| Crystal | Symmetry | Case | Method | Result | experiment |
|---|---|---|---|---|---|
| triclinic BaFe2(PO4)2 | P1, triclinic | - | r²SCAN+U | E_f -2.53 eV per atom | - |
| monoclinic Ag3ScO3 | P21/m, monoclinic | - | r²SCAN | average volume per atom 14.3 A^3/atom | - |
| Cu2Hg2SiSe5 | P21212 | no spin | r²SCAN+rVV10 | E_f -0.32 eV per atom | - |
| NaCd2InS4 | R32 | - | r²SCAN+rVV10 | E_f -0.68 eV per atom | - |
| monoclinic CoNi2Ge2 | C2/m, monoclinic | - | r²SCAN | average volume per atom 12.7 A^3/atom | - |
| orthorhombic K3Na3Ba2Sr4Ir18Ge18 | Cmm2, orthorhombic | - | r²SCAN | D_calc 9.27 g cm⁻³; formation energy ΔEcp relative to the most competing phases 22 meV/atom; cohesive energy 5.06 eV per atom; density of states at the Fermi level 0.24 per eV per atom | - |
| monoclinic CuO | C2/c, monoclinic | - | r²SCAN+U | E_f -0.77 eV per atom | CuO (tenorite, C2/c): formation enthalpy -37.6 kcal/mol (298 K) |
| tetragonal ScIrH3 | P4/mbm, tetragonal | - | r²SCAN | shear modulus G 17 GPa; Young's modulus 50 GPa | - |
| orthorhombic SrMnN | Cmcm, orthorhombic | - | r²SCAN | average volume per atom 20.9 A^3/atom | - |
| WSe2 | Pnma | - | r²SCAN | D_calc 8.38 g cm⁻³; formation energy ΔEcp relative to the most competing phases 88 meV/atom; cohesive energy 4.87 eV per atom; density of states at the Fermi level 0.08 per eV per atom | WSe2 (P63/mmc): cohesive energy 5.13 eV per atom (heats of formation); WSe2 (hexagonal, P63/mmc): density 9 g/cm³ |
| Mg9V7O16 | C2/m | - | r²SCAN+U | E_f -2.65 eV per atom | - |
| monoclinic CaMn(PO4)2 | C2/m, monoclinic | - | r²SCAN+U | bulk modulus B 88 GPa | - |
| orthorhombic CoNi5Al2 | Amm2, orthorhombic | - | r²SCAN | D_calc 7.62 g cm⁻³; formation energy ΔEcp relative to the most competing phases 55 meV/atom; cohesive energy 4.75 eV per atom; density of states at the Fermi level 0.58 per eV per atom | - |
| monoclinic Y6CrGe | C2/m, monoclinic | - | r²SCAN | site magnetic moment (max.) 3.99 μB; magnetization 0.00 T; magnitude of the spin polarisation P at the Fermi energy 0.00 %; energy by which FM order is favored over the best competing order -81 meV per magnetic atom | - |
| orthorhombic ZnInGeN3 | Pna21, orthorhombic | - | r²SCAN | D_calc 6.44 g cm⁻³; formation energy ΔEcp relative to the most competing phases 37 meV/atom; cohesive energy 3.91 eV per atom | - |
| B2O3-I | - | - | PBE0 | calculated energy gap 9.19 eV | band gap 9.0 eV (α, hexagonal) |
| tetragonal CoBe3O | P-4m2, tetragonal | - | PBEsol | magnetic moment per atom 0.00 Bohr magnetons per atom | - |
| triclinic CdMn2WO6 | P-1, triclinic | - | r²SCAN+U+rVV10 | magnetic moment per atom 0.00 Bohr magnetons per atom | - |
| monoclinic InHfSbS5 | P21/m, monoclinic | - | PET-MAD, harmonic, on a structure that the potential relaxed and DFT didn't | frequency of the softest zone-centre optic mode with a machine-learning interatomic potential (negative when imaginary) 12 cm⁻¹; highest Γ-point phonon frequency without LO-TO splitting (machine-learning potential) 332 cm⁻¹; lowest phonon frequency at cell-doubling wavevectors from a machine-learning potential (negative if imaginary) 6 cm⁻¹; upper limit of the phonon spectrum predicted by an ML potential 336 cm⁻¹ | - |
| ScTa2Os4IrB2 | P4/mbm | - | r²SCAN | D_calc 16.93 g cm⁻³; formation energy ΔEcp relative to the most competing phases 118 meV/atom; cohesive energy 7.67 eV per atom; density of states at the Fermi level 0.28 per eV per atom | - |
| orthorhombic MgRu | C2221, orthorhombic | - | r²SCAN | site magnetic moment (max.) 0.93 μB; magnetization 0.09 T; magnitude of the spin polarisation P at the Fermi energy 25 %; energy by which FM order is favored over the best competing order 8 meV per magnetic atom | - |
| tetragonal Ti4Nb2N7 | P-4m2, tetragonal | - | r²SCAN | D_calc 6.10 g cm⁻³; cohesive energy 6.64 eV per atom; density of states at the Fermi level 0.276 per eV per atom | - |
| cubic ScHfMnBe | F-43m, cubic | - | r²SCAN | average volume per atom 17.1 A^3/atom | - |
| monoclinic TiIr2O7 | P2/m, monoclinic | - | r²SCAN+rVV10 | D_calc 8.11 g cm⁻³; formation energy ΔEcp relative to the most competing phases 45 meV/atom; cohesive energy 5.57 eV per atom; density of states at the Fermi level 0.27 per eV per atom | - |